Q: What does r²SCAN+rVV10 give for a (101) slab of silver copper indium selenide AgCuIn2Se4 [I-42m] (top layer a half layer of Ag, then Se)?
A: The tensile surface stress averaged over directions is 0.3 N/m.

Task: estimate the HSE06 result for the (21-1) surface of Sc2O2(SeO3) [P21/c] (ending in OSe (out of Sc2OSe) over O, half a plane of O, half a plane of O, O, 2 O, O, 2 Sc (out of Sc2OSe) and Sc2OSe, from the bulk band edges).
Answer: electron affinity 1.80 eV

Q: What does r²SCAN+rVV10 give for a random solid solution of ZnxPb1−xTe (x = 0.857) [F-43m] (remark: The cell didn't keep the structure that is given, since its atoms moved up to 1.4 Å from their sites, so its values are those of a distorted form)?
A: The mixing energy is 29.4 meV/atom, the interaction parameter is 0.480 eV per shared site, the density is 5.95 g/cm³ and the volume above Vegard's law is -2.3 %.

Task: estimate the r²SCAN with HSE06 band edges result for interstitial H in clinopyroxene MgGeO3 [C2/c] (in the growth that favours it most).
Answer: formation energy with Fermi level in mid gap 0.23 eV

Task: estimate the r²SCAN+U result for the (110) surface of CrNbO4 [C2/m] (ending in O over O and Cr).
Answer: empty surface states below conduction bottom 0.22 eV and tensile surface stress averaged over directions 1.4 N/m

Q: What does RPA+ on r²SCAN's orbitals give for C diffusing interstitially in hexagonal BN (-2 charge state) (remark: this method missed its lab check)?
A: The migration barrier (within the (0 0 1) plane) is 0.94 eV.

Task: estimate the r²SCAN+rVV10 result for AgCuBrCl2 [P-1].
Answer: volume 22.0 Å³ per atom

Q: What does r²SCAN give for a (0001) slab of titanium chromium aluminum carbide TiCr3Al2C2 [P3m1] (top layer Ti, then C)?
A: The work function is 4.69 eV.

Task: estimate the HSE06 result for a (100) slab of yttrium copper oxide YCuO3 [Pbcm] (top layer YO2, then O, from the bulk band edges).
Answer: ionization potential 6.51 eV

Q: What does r²SCAN+rVV10 give for a (210) slab of rock-salt BaTe [Fm-3m] (top layer a half layer of BaTe, then BaTe)?
A: The filled surface states above valence top is 0.25 eV and the tensile surface stress averaged over directions is 0.4 N/m.

Task: estimate the r²SCAN+rVV10 with HSE06 band edges result for a Sn-on-Zn antisite defect (Sn_Zn) in chalcopyrite-type SnZnSb2 (Δμ at the growth limit of lowest defect ΔH_f) (remark: further charges may be stable).
Answer: formation energy with Fermi level at valence band top (charge +2) 0.39 eV and formation energy with Fermi level at valence band top (charge +1) 0.93 eV

Q: What does r²SCAN with HSE06 band edges give for a Ti-on-Pb antisite defect (Ti_Pb) in tetragonal TiPbO3 (remark: further charges may be stable)?
A: The unpaired electrons (charge +2) is 0.00 and the unpaired electrons (charge +1) is 1.